First-principles data

We ran DFT-PBEsol on TaNb3Ni4Si4 (Pm) and found that its average volume per atom is 13.2 Å3/atom.
When Nb3Zn (Pm-3n) is calculated with DFT (r2SCAN), the electronic density of states near the Fermi level (within about 0.4 eV) is 1.193 states/eV per atom.